Computed values

Formula, Symmetry, Case, Method, "Closest tantalum–oxygen distance, charge state +1 [angstrom]", "Distance of the Ta atom from the lattice site, charge +1 [angstrom]", "Closest tantalum–oxygen distance, charge state 0 [angstrom]", "Distance of the Ta atom from the lattice site, charge 0 [angstrom]", "Closest tantalum–oxygen distance, charge state -2 [angstrom]", "Distance of the Ta atom from the lattice site, charge -2 [angstrom]"
ZrSiO₄, No. 141, tantalum substitutional on silicon (Ta_{Si}), DFT (r2SCAN), 1.82, 0.00, 1.87, 0.00, 1.90, 0.43